crystal	space group	case	method	remark	result	measured
Y5ScN6	C2/m	(010) surface, 15.3 Å film	HSE	-	calculated band-gap energy 1.00 eV	-
V3Mn2Co(110) slab	P4/mmm	8.1 Å thick	r²SCAN	doubtful	N(E) within ~0.2 eV of EF 0.861 states/eV per atom; DOS spin polarization near EF -21.09 %; maximum spin magnetic moment on a single atom 2.524 Bohr magnetons	-
Ag3Cd2BiO6(010) slab	C2/m	5.1 Å thick	v2-sregTM	-	ionisation energy 5.11 eV	-
Sc4Rh2PdZn	R-3m	Ta substituting for Sc (next to 1 Pd, 4 Rh and 3 Zn), 1 in 16	r²SCAN	-	N(E) within ~0.4 eV of EF 0.593 states/eV per atom	-
Ba2CuO3	Immm	Sn substituting for Cu, 1 in 5	HSE	-	substitution energy -1.01 eV	-
In2GaAlP4	Amm2	-	LDA	-	calculated maximum gap around the Fermi energy 0.931 eV; calculated occupied-unoccupied gap 0.931 eV	Al0.25Ga0.25In0.5P (alloy, F-43m): band gap = 2.25 eV (disordered alloy, at direct-indirect crossover composition)
Y4RuIr2	R-3m	neutral yttrium-on-ruthenium antisite (YRu), simulation box of 28 atoms	vdW-DF	-	N(E) within ~0.4 eV of EF 0.591 states/eV per atom	-
Ta3W2Mo	P3m1	vanadium-for-molybdenum substitution, sublattice concentration 1/6	r²SCAN	-	lattice parameter a 4.577 angstrom; lattice parameter c 5.523 angstrom; mean distance between the dopant and its 8 nearest neighbours 2.781 angstrom; per-atom volume change ΔV/V0 -0.265 %	-
Mn2NiO8	P-3	-	r²SCAN	doubtful: it includes the strain energy of another functional's geometry	heat of formation -1.16 eV atom⁻¹	-
CuBO2(110) slab	I-42d	6.1 Å thick	r2SCAN+D3(BJ)-ATM	-	surface formation energy 0.67 J/m²	-
Mg2Rh(001) slab	Cmcm	13.4 Å thick	WC	-	vacuum work function 3.03 eV	-
IrCoPtAl(110) slab	P4mm	5.9 Å thick	HISS	-	N(E) within ~0.2 eV of EF 0.291 states/eV per atom; DOS spin polarization near EF -8.54 %; maximum spin magnetic moment on a single atom 2.586 Bohr magnetons	-
Cd6SSe2Te3	Pmm2	neutral tellurium-on-cadmium antisite (TeCd) (site 1 of 4), simulation box of 24 atoms	LDA	doubtful	net spin magnetic moment per cell 0.193 Bohr magnetons; maximum spin magnetic moment on a single atom 0.082 Bohr magnetons	-
Pb4Sn4SeS5Te2	Fmm2	-	r²SCAN	-	average distance d_avg from Se to the 6 nearest atoms 3.029 angstrom	-
La3MnGaS7	P63	-	r2SCAN+rVV10	not the ground state	maximum spin magnetic moment on a single atom 4.398 Bohr magnetons	-
TaNbC2	P2/m	neutral carbon vacancy (VC) (site 3 of 4), 24-atom supercell, elemental reference states	r²SCAN	-	ΔEf 0.60 eV	-
CsCl-type iron monosilicide	-	tin-for-iron substitution (SnFe), 12.5% Sn substitution	PBEsol+DMFT	-	largest persistent d-electron local moment in the paramagnet 0.526 Bohr magnetons; highest instantaneous on-site magnetic moment of the d electrons 1.745 Bohr magnetons	-
BaMgCu2	P63/mmc	-	PET-MAD-S 1.6 (machine-learned potential)	-	elastic tensor component C44 9.34 GPa; Hill-averaged Poisson ratio 0.346; longitudinal sound velocity vl (polycrystalline) 3.511 km/s; speed of sound (shear waves, polycrystal) 1.705 km/s; Debye characteristic temperature from elastic data 194.9 K	-
AgSbTe	C2/m	-	PBEsol+D3(BJ)	-	calculated band-gap energy 0.00 eV	-
Mo2Co3Si4	Imm2	(010) surface, 5.8 Å film	r²SCAN	-	vacuum work function 4.51 eV	-
La6GeAs3S2	P-1	Si substituting for As (site 2 of 2), 1 in 9	SG4	-	N(E) within ~0.4 eV of EF 0.304 states/eV per atom	-
brownmillerite dicalcium aluminate	-	gallium-for-aluminum substitution (GaAl) (6-fold site), sublattice concentration 1/8	HSE	doubtful: it includes the strain energy of another functional's geometry	substitution energy 3.08 eV	-
Y2Fe2Ga	P2/m	-	r²SCAN	-	incompressibility 89 GPa	-
ZrPt2S6	C2/m	-	r2SCAN+D3(BJ)	-	harmonic average of the effective mass of holes over crystal directions 1.880 m0	-
Rh3Si	I4/mcm	(101) surface, 8.6 Å film	HSE	-	N(E) within ~0.2 eV of EF 0.530 states/eV per atom	-
Ga3Al3N5P	Cm	-	r²SCAN	-	calculated maximum gap around the Fermi energy 0.309 eV; calculated occupied-unoccupied gap 0.309 eV	-
Cu2MnSiS4	I-42m	-	SCAN	-	calculated band-gap energy 1.27 eV	-
Co3Ni3Si4	Pmm2	-	r²SCAN	-	lattice parameter a 3.787 angstrom; length of lattice vector b 4.745 angstrom; lattice parameter c 6.540 angstrom	-
Au5Cu3Sn8	P3m1	neutral nitrogen interstitial (N_i), 48-atom supercell, elemental reference states	r²SCAN	-	ΔEf 2.15 eV	-
NbTe2 (niobium ditelluride)	P63/mmc	atomically thin sheet, 2-layer stack	r2SCAN+D3(BJ)	-	mean nearest-neighbor separation 2.796 angstrom; separation of the outermost nuclei along the surface normal 10.46 angstrom; mean layer spacing 6.803 angstrom	-
Zn2CdTe3	Cmc21	neutral Cd-on-Zn antisite, 36-atom cell, from the pure elements	r²SCAN	-	ΔEf 0.08 eV	-
B2 VRu	Pm-3m	calcium-for-vanadium substitution (Ca_V), 25% Ca substitution	r²SCAN	-	N(E) within ~0.4 eV of EF 0.928 states/eV per atom	-